Computed values

[HISS] YBiO4 (space group P2/c), (001) surface, 10.9 Å film: ionisation energy = 9.08 eV
[HISS] Cs2LiFeCl6, film with its surfaces parallel to the (110) planes, slab thickness of about 14 Å (remark: not the ground state): ionisation energy = 8.25 eV
[optPBE-vdW] MgHgI2 (space group R-3m), (11-20) surface, 10.2 Å film: ionisation energy = 5.79 eV
[HSE06] BaTlSb (space group P63mc), (10-10) surface, 16.7 Å film: ionisation energy = 3.39 eV
[r2SCAN] tetragonal PbCdZn2Se4(100) (space group I-4, tetragonal), 12.2 Å thick layer (remark: doubtful: the cells may differ in a second way, such as a distortion that only some of them made, so their differences needn't come from the stated change): ionisation energy = 5.45 eV
[HSE12s+SOC] rhombohedral LaTlSeTe(11-20) (space group R3m, rhombohedral), 6.7 Å thick layer: ionisation energy = 4.51 eV
[PBEsol] monoclinic Pb5SnS6(010) (space group C2/m, monoclinic), 12.5 Å thick layer: ionisation energy = 4.18 eV
[PBEsol] Sc2CS (space group P63/mmc), (11-20) surface, 5.1 Å film: ionisation energy = 3.90 eV
[HSE06] ScSbSe2Te, neutral vacancy on the Se sublattice (V_Se) (next to 2 Sb and 1 Sc) in a sheet, 30-atom supercell (remark: doubtful): ionisation energy = 4.57 eV
[PBEsol] tetragonal NaAlI4(100) (space group I-4, tetragonal), 14.3 Å thick layer: ionisation energy = 6.46 eV
[r2SCAN] rhombohedral YScAl2N4(11-20) (space group R3m, rhombohedral), 6.2 Å thick layer: ionisation energy = 3.91 eV
[r2SCAN] trigonal CaPdSeO6(11-20) (space group P312, trigonal), 5.0 Å thick layer: ionisation energy = 6.90 eV
[HSE06] rhombohedral HgAsP(11-20) (space group R3m, rhombohedral), 8.7 Å thick layer: ionisation energy = 4.79 eV
[HSEsol] rhombohedral CdHgSeTe(11-20) (space group R3m, rhombohedral), 6.7 Å thick layer: ionisation energy = 5.79 eV
[PBEsol] orthorhombic In2SnO5(001) (space group Cmcm, orthorhombic), 10.5 Å thick layer: ionisation energy = 7.14 eV
[HSE06] rhombohedral GeBi2Se4 (space group R3m, rhombohedral), atomically thin sheet, 1L (remark: doubtful): ionisation energy = 5.12 eV
[r2SCAN] orthorhombic LaSO(110) (space group Cmce, orthorhombic), 5.4 Å thick layer: ionisation energy = 4.17 eV
[LDA] triclinic ordered ReS0.5Se1.5 (space group P-1, triclinic), atomically thin sheet, 3-layer: ionisation energy = 5.46 eV
[PBEsol] monoclinic CaBiS2Br(010) (space group C2/m, monoclinic), 8.0 Å thick layer: ionisation energy = 5.84 eV
[SOGGA] cubic CaTiF6(001) (space group Fm-3m, cubic), 8.2 Å thick layer: ionisation energy = 9.36 eV
[r2SCAN] monoclinic InGa3N2Sb2(010) (space group Cm, monoclinic), 3.8 Å thick layer: ionisation energy = 5.30 eV
[LDA+SOC] AlSiTe (space group R-3m), sheet, 1 layer: ionisation energy = 5.10 eV
[r2SCAN] monoclinic CuZrF6(001) (space group C2/m, monoclinic), 12.4 Å thick layer: ionisation energy = 8.01 eV
[PBEsol+D3(BJ)] Bi4Sb2S2Te7, sheet (remark: doubtful): ionisation energy = 5.45 eV